Computed values

V5GeSi2 (space group I4/mcm) | r2SCAN meta-GGA | calculated band gap: 0.00 eV
Ca3PbS4 (calcium lead sulfide) (space group Pmmm) | HSE06 hybrid DFT | calculated band gap: 2.59 eV
ordered Mg0.25Cd0.25Zn0.5Se (space group I-42m) | an optimally tuned hybrid with spin-orbit coupling | calculated band gap: 2.95 eV
Ag2BiSbSe4 (space group I-4m2) | HSE06 hybrid DFT | calculated band gap: 0.00 eV
RbCuHfTe3 (space group Cmcm) | HSE06 hybrid DFT | calculated band gap: 0.32 eV
Sr7MgAl16Si16O64 (space group P1) | HSE06 hybrid DFT | calculated band gap: 6.37 eV
La3Si2O7Cl3 (space group P21) | DD-r2SCANH with spin-orbit coupling | calculated band gap: 7.80 eV
Sr(SCN)2 (space group C2/c) | DD-RSH-CAM with spin-orbit coupling | calculated band gap: 6.52 eV